Computed values

r2SCAN meta-GGA run on MnRu4Pb3 in I4/mmm, +1.6% biaxial strain in the (001) plane finished: volume = 17.3 Å³ per atom
DFT-LDA run on SnSi5C6 in R3, no. 146, -1% uniaxial strain along [0001] finished: computed band gap = 2.35 eV
SevenNet-0 (machine-learned potential) run on Zr6CrAs2 in P-62m, no. 189 finished: elastic constant C44 = 14.29 GPa, Poisson's ratio (Hill average) = 0.428, longitudinal speed of sound in a polycrystal = 4.560 km/s, transverse speed of sound in a polycrystal = 1.620 km/s, elastic Debye temperature = 201.0 K
PET-OMAD-S+D3(BJ) (machine-learned potential) run on Sb2S7 in P-1, no. 2 finished: formation energy = -0.11 eV per atom
MACE-MPA-0 (machine-learned potential) run on Li2SnO3 in Cmc2_1, no. 36 finished: bulk modulus = 54 GPa
optB88-vdW run on MgZn3Hg2Te6 in C2, -0.8% biaxial strain in the (001) plane finished: computed band gap = 0.70 eV
r2SCAN meta-GGA run on Ti5ZnSn2 in I4/mmm, no. 139, on the lattice of Ti5ZnGa2 finished: mean distance to the nearest neighbour = 2.752 Å, mean distance from the Sn site to its 12 nearest neighbours = 2.880 Å
HSE06 hybrid DFT run on CrB-type VB in Cmcm, no. 63 finished: density of states within about 0.2 eV of the Fermi level = 0.201 states/eV per atom, mean Fermi velocity = 4.989 10⁵ m/s